Sn3Te2S (space group C2/c) by r²SCAN+rVV10 => Sn 5s partial density of states at the Fermi level per eV per Sn atom 0.00, Sn 5p partial density of states at the Fermi level per eV per Sn atom 0.003, Te 5s partial density of states at the Fermi level per eV per Te atom 0.001, Te 5p partial density of states at the Fermi level per eV per Te atom 0.001, S 3p partial density of states at the Fermi level per eV per S atom 0.00
intermetallic SrPd3Al5 (space group Cmcm) by r2SCAN => Sr 4d partial density of states at the Fermi level per eV per Sr atom 0.46, Pd 4d partial density of states at the Fermi level per eV per Pd atom 0.17, Al 3p partial density of states at the Fermi level per eV per Al atom 0.35
scandium iron silicide Sc3FeSi3 (space group C2/m) by r2SCAN => Sc 3d partial density of states at the Fermi level per eV per Sc atom 0.60, Fe 3d partial density of states at the Fermi level per eV per Fe atom 0.74, Si 3p partial density of states at the Fermi level per eV per Si atom 0.14
Pd4GaBi (space group Pmna) by r2SCAN => Pd 4d partial density of states at the Fermi level per eV per Pd atom 0.27, Ga 4s partial density of states at the Fermi level per eV per Ga atom 0.11, Ga 4p partial density of states at the Fermi level per eV per Ga atom 0.26, Bi 6s partial density of states at the Fermi level per eV per Bi atom 0.083, Bi 6p partial density of states at the Fermi level per eV per Bi atom 0.49